Simulation summary

Bi2SSe2 (Pnma, No. 62), (001) slab, 5.8 Å thin film; HISS; theoretical VBM–CBM gap 1.43 eV
Rh5Al (P4/mmm, No. 123); HSE06; theoretical VBM–CBM gap 0.00 eV
Pd2AuBi4 (R-3m, No. 166), (10-11) slab, 11.8 Å thin film; PBEsol; theoretical VBM–CBM gap 0.00 eV
Mg3Y3CuSi2 (P-62m, No. 189), (10-10) slab, 18.5 Å thin film; optB88-vdW; theoretical VBM–CBM gap 0.00 eV
SnWMoS6 (Cm, No. 8); HSE06+D3; theoretical VBM–CBM gap 1.02 eV
Na5AuBr4 (C2/m, No. 12); HSE06; theoretical VBM–CBM gap 3.38 eV
Ba5SrS5O (Cm, No. 8); PBE0-1/3+SOC; theoretical VBM–CBM gap 4.48 eV
Li2TlAsI6 (R-3, No. 148); HSE06; theoretical VBM–CBM gap 2.63 eV
BaScAuTe3 (P21/m, No. 11); HSE06; theoretical VBM–CBM gap 0.78 eV
Y2RuCo, (110) film, about 7 Å thick, with Pt for the outermost Co; LDA; theoretical VBM–CBM gap 0.00 eV
Zr4Ta2C5 (C2/m, No. 12), (010) slab, 9.7 Å thin film; HSE06; theoretical VBM–CBM gap 0.00 eV
Ag6TeO6 (R-3), (11-20) surface, 5.1 Å film; SG4; theoretical VBM–CBM gap 0.00 eV
YAl3O6 (C2/c), (001) surface, 10.2 Å film; HSE12s; theoretical VBM–CBM gap 5.57 eV
Hf3ZrW4Ag4 (I4mm); r2SCAN; theoretical VBM–CBM gap 0.00 eV
PdGaO2 (R-3m, No. 166), (11-20) slab, 8.8 Å thin film; HSE06; theoretical VBM–CBM gap 0.00 eV
Ti4AuC2Sb (P-6m2, No. 187), (11-20) slab, 4.7 Å thin film; r2SCAN; theoretical VBM–CBM gap 0.00 eV